First-principles data

Crystal; Space group; System; Theory; Remark; Result
monoclinic bismuth sulfide Bi5S7; C2/m, monoclinic; neutral Bi vacancy defect (site 1 of 3), supercell of 36 atoms; r2SCAN+rVV10; -; DOS near E_F (about ±0.4 eV) 0.007 states/eV per atom
(001) orthorhombic Yb-Au-In compound YbAuIn2 surface; Cmcm, orthorhombic; 11.3-Å-thick slab; DFT-PBEsol; -; E_surf 1.08 J/m²
monoclinic In6PSb5; C2, monoclinic; -; DFT-PBEsol; -; V/N 32.9 A^3/atom
(110) monoclinic La-Zn-Al compound LaZnAl surface; C2/m, monoclinic; 7.9-Å-thick slab; r2SCAN+SOC; -; DOS near E_F (about ±0.2 eV) 0.745 states/eV per atom
tetragonal scandium rhodium zinc boride Sc2Rh5ZnB2; P4/mbm, tetragonal; -; BEEF-vdW; -; DOS near E_F (about ±0.4 eV) 0.379 states/eV per atom
trigonal nickel gold antimonide NiAu2Sb6; P-31m, trigonal; neutral Au vacancy defect, supercell of 27 atoms; MS-B86bl; -; DOS near E_F (about ±0.4 eV) 0.454 states/eV per atom
tetragonal Sc-Ni-Cu compound ScNiCu; I4mm, tetragonal; substitutional Mn impurity at the Cu site, on 1 of 9 sublattice sites; DFT-HSE06; doubtful: the cells may be in different spin or electronic states, so their differences needn't come from the stated change; substitutional energy -1.67 eV
PtPdIn; C2/m; -; DFT-PBEsol; -; wavenumber of the lowest-lying optical phonon at the Brillouin zone centre (negative if imaginary) 74.05 cm^-1
tetragonal CeMo2CSi2; P4/mmm, tetragonal; neutral Ce vacancy defect, supercell of 24 atoms; HSE03; -; DOS near E_F (about ±0.4 eV) 0.476 states/eV per atom
Pt2Cu4Al9; R3; Au substituting for Pt (site 2 of 2), 1 in 4; DFT-r2SCAN; -; DOS near E_F (about ±0.4 eV) 0.230 states/eV per atom
(101) tetragonal Zr-Ru-Fe compound Zr3RuFe2 surface; P4/mmm, tetragonal; 12.0-Å-thick slab; DFT-r2SCAN; -; calculated bandgap energy 0.00 eV
vanadium(IV) oxide(R); -; (101) surface plane, 9.5-Å-thick slab; DFT-r2SCAN; -; "DOS near E_F (about ±0.2 eV) 0.272 states/eV per atom; electron spin polarization in an energy window around E_F 100 %; largest local magnetic moment (spin contribution) 1.290 μB"
monoclinic Co-Ni-Cu compound Co2Ni3Cu2; Cm, monoclinic; -; DFT-r2SCAN; -; "DOS near E_F (about ±0.4 eV) 0.871 states/eV per atom; electron spin polarization in an energy window around E_F -66.19 %; largest local magnetic moment (spin contribution) 2.010 μB; mixing enthalpy with respect to C2/m Co5Cu2 and C2/m Ni5Cu2 -4.029 meV atom⁻¹"
Ti5Ru3; P4/mmm; (110) surface, 4.3 Å film; HISS; -; WF 4.23 eV
SrMg4; I4/m; (001) surface, 10.6 Å film; DFT-PBEsol; -; DOS near E_F (about ±0.2 eV) 0.708 states/eV per atom
orthorhombic Ti-Pd compound Ti3Pd5; Ibam, orthorhombic; neutral C interstitial, supercell of 32 atoms; DFT-HSE06; -; DOS near E_F (about ±0.4 eV) 0.469 states/eV per atom
AlCl3; -; sheet; DFT-r2SCAN; -; ionization potential 8.31 eV
(101) tetragonal Nb-W-Al compound Nb5W4Al surface; P4/mmm, tetragonal; 12.7-Å-thick slab; DFT-r2SCAN; -; E_surf 3.19 J/m²
(0001) hexagonal Zr-Cu compound ZrCu3 surface; P63/mmc, hexagonal; 8.4-Å-thick slab; DFT-HSE06; -; WF 4.09 eV
PuTe2; P4/nmm; (001) surface, 8.7 Å film; BEEF-vdW; doubtful: it includes the strain energy of another functional's geometry; E_surf 0.34 J/m²
Ba-Pt-Au-Al compound Ba2PtAuAl4; -; (010) thin film, approximately 8 Å thick, indexed in the ordered unit cell, with In on the outermost Al sites; GAM; -; DOS near E_F (about ±0.2 eV) 0.727 states/eV per atom
tetragonal cesium magnesium cadmium phosphide Cs2MgCdP2; P-4m2, tetragonal; substitutional Ag impurity at the Cd site, on 1 of 8 sublattice sites; DFT (LDA); -; substitutional energy 0.94 eV
(100) tetragonal titanium niobium germanide Ti2NbGe2 surface; P4/mbm, tetragonal; 6.8-Å-thick slab; DFT-PBEsol; -; WF 4.14 eV
Cd5S3Te2; Imm2; -; r2SCAN+D3(BJ)-ATM; -; electron effective mass 0.12 m_0
monoclinic LaAlGeO5; C2/c, monoclinic; neutral La vacancy defect, supercell of 32 atoms; r2SCAN+rVV10; -; "cell spin magnetic moment 3 μB; largest local magnetic moment (spin contribution) 0.721 μB"
silver palladium fluoride Ag2PdF4; -; (010) thin film, approximately 9 Å thick, indexed in the ordered unit cell, with Br on the outermost F sites; DFT-PBEsol; -; calculated lowest direct bandgap 1.119 eV
ilmenite cadmium metastannate; R-3, rhombohedral; substitutional Ca impurity at the Sn site, on 1 of 8 sublattice sites; DFT-r2SCAN; -; "lattice parameter a 5.518 Å; cell length c 14.94 Å; average of the 6 shortest interatomic distances from the doping site 2.316 Å; atomic volume change ΔΩ/Ω_0 0.983 %"
(11-20) hexagonal Cr4AlGeC2 surface; P-6m2, hexagonal; 5.7-Å-thick slab; DFT-PBEsol; -; WF 4.24 eV
trigonal lanthanum iridium oxide LaIr2O6; P-31m, trigonal; -; DFT-PBEsol; -; "DOS near E_F (about ±0.4 eV) 0.629 states/eV per atom; electron spin polarization in an energy window around E_F -13.30 %; largest local magnetic moment (spin contribution) 0.796 μB"
Mo3NiB3; Cmcm; C substituting for B (next to 2 B), 1 in 18; HSE03; -; DOS near E_F (about ±0.4 eV) 0.301 states/eV per atom
(110) orthorhombic ytterbium cerium selenide YbCeSe3 surface; Cmcm, orthorhombic; 3.8-Å-thick slab; DFT-r2SCAN; doubtful: it includes the strain energy of another functional's geometry; E_surf 0.62 J/m²
(101) tetragonal Cr-Rh compound Cr8Rh surface; I4/mmm, tetragonal; 8.1-Å-thick slab; HISS; -; DOS near E_F (about ±0.2 eV) 0.494 states/eV per atom